Computed values

Crystal & Space group & Case & expt. & Theory & Remark & ΔE$_f$ [eV/atom] \\
\hline
Pb$_3$SnS$_4$ & Cmmm & - & - & TPSS & doubtful: it includes the strain energy of another functional's geometry & -0.53 \\
Mn$_2$B & I4/mcm & - & formation enthalpy -91.6 kJ/mol, or -0.316 eV/atom (tetragonal, 298 K) & DFT (LDA) & doubtful: it includes the strain energy of another functional's geometry & -0.53 \\
Y$_5$Ti$_3$N$_8$ & I4/mmm & ordering with C2/m symmetry, 58% of pairs unlike & - & r²SCAN+SOC & doubtful: it includes the strain energy of another functional's geometry & -1.75 \\
γ-Ca2SiO4 & Pnma & - & formation enthalpy -539 kcal/mol (γ, single crystal, 298 K) & DFT-r2SCAN & - & -3.35 \\